Computed values

HSE06+D3(BJ)//r²SCAN+rVV10 run on cluster of 6 Fe atoms on Si(111) with each top Si atom bonded to one CH3, minimum-energy configuration found, non-reacted with the surface (remark: the same calculation in r2SCAN+rVV10 missed its lab check; may include a change of the surface itself; an atom lies within the surface; the lowest form lies wholly beneath the top layer; rests on an intact structure that is metastable against reacting with the surface; the flat form may be barely stable, or a saddle; its magnetic state differs between methods; the flat form isn't level) finished: −E_form per atom of the adsorbed cluster, relative to isolated adatoms (positive = stable) = 0.12 eV, per-atom atomization energy of the supported cluster, to free atoms and the bare surface = 2.23 eV, binding energy relative to separate adsorbed clusters of 4 and 2 atoms (positive if bound) = -0.16 eV
r²SCAN ΔSCF on r²SCAN+rVV10 geometries run on amorphous Si2N2O surface bearing 1.7 NH2, 3.4 OH and 3.4 NH nm⁻², S atom (in CH3O3S, which has no bond to the surface; bonded to 3 O and C; accepting an H bond from N) of reacted MeSO3H (split into CH3O3S (with no bond to the surface) and H (on N)), adsorbed at a surface density of 0.85 × 10¹⁴ per cm² (remark: its lab check passed, but had no case like this; one small patch, and a learned potential made the glass; the surface is metastable, as it has a lower form; other products may be lower) finished: BE(S 2p3/2) relative to E_vac of the surface prior to adsorption (single-line experimental calibration) = 172.51 eV
RPBE run on an O vacancy near the interface of amorphous Al2O3 on SnO(001), 7.6 Å into the SnO from interface 1, total charge 0, reaction: the O vacancy + H2 → 2 H on its cations (remark: one path at one site in one model; not checked against measurements) finished: barrier for the forward reaction = 0.23 eV, barrier height for the reverse reaction = 0.85 eV, reaction energy ΔEr (EFS − EIS) = -0.62 eV
r²SCAN with semicore states run on a-In–Ga–Zn–O with cation ratio In:Ga:Zn = 2:3:1, O atom (bonded to 1 In and 2 Ga at 1.85 to 2.10 Å), quenched sample no. 7, free of defects (remark: such values missed their lab check; a learned potential made the glass) finished: C_Q(¹⁷O) = 4.59 MHz
r2SCAN run on a-In–Ga–Zn–O with cation ratio In:Ga:Zn = 2:1:3, Ga atom (with a share of the trapped electrons; neighbours O at 1.87, 1.88 and 1.92 Å; nearest metal Zn at 2.39 Å; 3.56 Å from the defect) at an O vacancy holding one H (charge -1; as H on metal; the missing O was bonded to 1 In and 3 Zn; nearest metals Zn at 2.0 Å, Zn at 2.2 Å, In at 2.2 Å, Zn at 2.4 Å and Zn at 3.2 Å) (remark: not checked against measurements; a learned potential made the glass; it may ionize in a larger cell; metals trap two of the electrons, and in HSE06 such forms are almost never as stable as charge +1; without the cell's charged background, about 0.2 eV higher per unit of positive charge; with the core hole its sign may differ) finished: Ga 1s XPS binding energy shift (initial-state approximation) referenced to the mean of all Ga sites in the defect-free film = -0.09 eV, Ga 1s binding energy shift in the initial-state approximation, relative to the same atom without the defect = 0.05 eV
r2SCAN run on HfSiO4 (I41/amd), vanadium on the hafnium site, μ_tot(q = -1) = 2 μB, μ_tot(q = -2) = 3 μB (remark: such values missed their lab check) finished: relaxation energy in charge state -1, from the equilibrium geometry of charge state -2 = 1.11 eV, Huang–Rhys factor S for relaxation in charge state -1 from the geometry of charge state -2 = 24, effective phonon energy ħΩ in charge state -1, along the -1/-2 configuration coordinate = 38 meV, relaxation energy in charge state -2, from the equilibrium geometry of charge state -1 = 1.21 eV, Huang–Rhys factor S for relaxation in charge state -2 from the geometry of charge state -1 = 29, effective phonon energy ħΩ in charge state -2, along the -1/-2 configuration coordinate = 35 meV
RPBE//rev-vdW-DF2 run on elementary step Ir(1,3-cyclohexadiene)* → Ir* + 1,3-cyclohexadiene* over Ir(100), chd: 1,3-cyclohexadiene (remark: this method puts whole depositions too far uphill) finished: reaction energy at infinite separation of the adsorbed species = 0.52 eV
ωB97M-V/C-PCM//B3LYP-D4 run on germanium-silicon bond oxidation by an aqueous etchant of H2O2 plus HCl in the GeH(OH)2-SiH3 cluster used to model SiGe, 3 more explicit waters, c(etchant) = 1 mol/L, etchant preassembled, oxidation in multiple steps (remark: this method missed its lab check; no saddle was found, so a constrained structure stands in for it) finished: G(TS2) − G(separated reactants) for the Ge–Si bond-breaking step at 25 °C = 45.6 kJ mol⁻¹
r2SCAN run on amorphous In-Ga-Zn oxide (In:Ga:Zn = 1:4:1), Ga atom (bonded to 5 O; 2.55 Å from the defect) at interstitial H (charge +1; as a hydroxyl; nearest metals Ga at 2.3 Å, Zn at 2.3 Å, Ga at 2.4 Å, Ga at 2.5 Å and In at 2.8 Å) (remark: such values missed their lab check; a learned potential made the glass) finished: ⁷¹Ga quadrupolar coupling constant C_Q = 12.1 MHz, quadrupolar asymmetry = 0.32
HSE06-D3(BJ)//r²SCAN+rVV10 run on a-SiO2, 1.4 free OH per square nanometre, reaction Si(acac)4* + 4 H* (on O) → Si vacancy holding 4 H + Si(acac)4(g) at a top Si atom (originally bonded to 4 O), periodic surface cell, 1.45 nm² in area (remark: not checked against measurements; a state may be metastable; another Si also takes a fifth neighbour, which the equation doesn't show; one patch of a glass that a learned potential made; the site is in a strained three-membered ring; the surface is metastable, as it has a lower form) finished: energy change on desorption of the etch product = 2.76 eV
harmonic transition-state theory on rev-vdW-DF2 run on fragmentation of adsorbed AlH(CH2CHCH2) into AlH and CH2CHCH2 adspecies on Al-terminated NiAl(100) (remark: this method missed its lab check on barriers; no saddle, as the path falls straight to the products) finished: lg(k_fwd/s⁻¹) at 200 °C = 12.6, lg(k_fwd/s⁻¹) at 300 °C = 12.7, lg(k_fwd/s⁻¹) at 400 °C = 12.7, base-10 logarithm of the per-site reverse rate constant in s⁻¹ at 300 °C and unit coverages = 5.8
PW6B95-D3(BJ)//ωB97X-D3(BJ) run on gaseous Co(OOH)(CO)3 finished: singlet–triplet splitting E(S) − E(T) = 25.9 kJ mol⁻¹